Calculated properties

the Mo6NaCl13 (001) surface (space group P-1) (terminated by Cl over Cl and Cl, from the bulk band edges) was studied in r²SCAN+U+rVV10, where its ionisation energy equals 6.5 eV.
A pair made of a silicon-on-hafnium antisite defect and the hafnium vacancy in hafnon (HfSiO4) was studied in PBE0, where its acceptor ionization energy (0/1-) equals 1.63 eV and its (1-/2-) charge transition level above the VBM equals 1.87 eV.
Within r2SCAN, the CuTiGe (100) surface (space group Pnma) (terminated by Ti over Cu) is found to have a workfunction of 3.0 eV.
A random alloy of PbSe0.111S0.889 (space group Fm-3m) was studied in r²SCAN+rVV10, where its average lead–selenium nearest-neighbour (NN) separation equals 3.03 angstrom and its average lead–sulfur nearest-neighbour (NN) separation equals 2.98 angstrom.